Within r2SCAN molecular dynamics, the recoil ejection of H2O from the surface of reconstructed a-Al2O3 surface with OH (1.923 eV center-of-mass recoil of H2O along the outward normal, with its O atom 1.98 Å below the highest atom and 1 O-Al bond to the substrate, cell area 1.11 nm², T = 0 K, one trajectory) (remark: may be off, as the trajectory didn't conserve energy well; a learned potential made the glass) is found to have an instantaneous restoring force experienced by the H2O moiety at time 206.8 fs of 0.01 eV/Å.